Computed values

LDA run on Sr2AgO4 (No. 139) finished: theoretical band gap = 0.0 eV